Simulation summary

Crystal	System	Functional	Remark	¹⁷O quadrupole coupling constant [MHz]
corundum (Al₂O₃)	Ga(Al)–Cuᵢ complex, charge 0, spin 1/2, about C3 symmetry, nucleus: O with 4 Al at 1.81 to 1.99 Å, 4.33 Å from the atom with the most spin, mean of 3 alike	PBEsol on HSE06 geometries	this charge is never the stable one; the sign means little, as η is near 1	-2.10